DFT results

GGA-PBEsol run on orthorhombic NbTa3C4 [Cmmm] finished: lowest optical phonon at the zone centre (negative if imaginary) = 88.10 cm⁻¹
DFT-LDA run on monoclinic Sc2O3 [C2/m], P = 4 GPa (remark: doubtful: it includes the strain energy of another functional's geometry) finished: enthalpy relative to the R-3c structure = 53.63 meV/atom
HSE06@PBE run on monoclinic HgCd3Te4 [Pm] finished: calculated smallest direct gap = 0.871 eV; vs measured: Cd0.75Hg0.25Te (alloy, F-43m): optical gap = 1.03 eV (film, electrodeposited, annealed at 300 C, optical absorption)
GGA-PBE run on InSe, 2D sheet, ε_biax = -1.5% in plane finished: ionization energy = 6.03 eV
GW (G0W0 from PBE) run on zinc blende BP finished: calculated band gap = 1.95 eV; vs measured: band gap = 2.0 eV (zinc blende)
PBEsol+D3(BJ) run on monoclinic Ga2Sb2PAs3 [Cm] (remark: doubtful: it includes the strain energy of another functional's geometry) finished: formation energy = -0.03 eV per atom
optB88-vdW run on PtSeTe [P-3m1], P-3m1 order with 25% unlike pairs (remark: doubtful: it includes the strain energy of another functional's geometry) finished: energy relative to the P-3m1 order with 50% unlike pairs = 8.837 meV/atom
GGA-PBE run on Zn4SiGe3N8 [P1], +2.4% uniaxial strain along [010] finished: volume = 12.2 Å³ per atom